compound	case	theory	remark	Hf 4f7/2 BE shift vs. Hf coordinated by 4 N in a free TDMAH molecule [eV]
hydroxylated m-HfO2(-111) slab with 2.3 singly coordinated and 2.3 bridge-bonded OH groups per nm² of surface	Hf atom (in C6H17HfN3; bonded to 3 N and C, and to 2 O of the surface) of the adsorbed product of the step O-Hf(NMe2)3* + O → O-Hf(NMe2)2(NMeCH2)* + OH (earlier: Hf(NMe2)4 binds at O-H and loses NMe2 as HNMe2), θ = 0.76 nm⁻²	PBEsol ΔSCF on r2SCAN+rVV10 geometries	not checked against measurements; the product may have lower forms; less sure for a transition metal in a compound	0.35